Calculated properties

formula & system & theory & remark & result \\
\hline
Si(100)-(2×1), with one H on each dimer atom & band of the Ru-C stretch of CH bonded to two C and Ru (mixed with the motion of the slab's own bonds; Ru-Si stretch of Si bonded to Ru and four Si; the lower in wavenumber of 2 such; one mode per cell) at the reacting site after the step Si-H* + RuCp2 → Si-Ru(C5H5)* + CpH, 1.2 nm² cell & PBEsol & the product may have lower forms; less sure, as it couples to atoms that were held & band position (harmonic approximation) 346 cm⁻¹ \\
α-cristobalite SiO2(101) with 4.9 single silanols per nm² & band of the bend of CH bonded to two C and Hf (the 4th highest in wavenumber of 5 such; 2 modes per cell) at the reacting site before the step O-Hf(C5H5)(NMe2)2* → O-HfH(C5H5)(NMe2)* + MeN=CH2 (earlier: HfCp(NMe2)3 binds at O-H and loses NMe2 as HNMe2), 1.6 nm² cell & r2SCAN+rVV10 & such values missed their lab check in r2SCAN+rVV10 & ω$_{harm}$ (intensity-weighted mean) 908 cm⁻¹; harmonic wavenumber ν̃ of the deuterated analogue (D instead of H) 731 cm⁻¹ \\